DFT results

Formula & Space group & Functional & Electron effective mass [electron masses] \\
\hline
Lu6TeO12 & R-3 & rev-vdW-DF2 & 0.67 \\